Simulation summary

| Formula | Space group | Theory | Remark | Result |
|---|---|---|---|---|
| Zn₅CdSe₃S₃ | P1, No. 1 | a photodiode's simulation (drift-diffusion, with HSE06's gap and AMSET on r2SCAN's bands) | - | photocurrent density at saturation 7441.3 A/cm²; quantum efficiency at a wavelength of 405 nm 94 % |
| titanium nitride fluoride | Pmmn, No. 59 | a photodiode's simulation (drift-diffusion, with HSE06's gap and carriers and r2SCAN+rVV10's spectrum) | for evenly absorbed light, since the calculation absorbs none | photocurrent density at saturation 4426.1 A/cm² |